Computed values

Formula  Symmetry  Method  Density of states within about 0.2 eV of the Fermi energy [states/eV per atom]  Mean Fermi velocity ⟨v_F⟩ [10⁵ m/s]
FeCoPBr  Pmm2, #25  r2SCAN+rVV10  0.639  2.409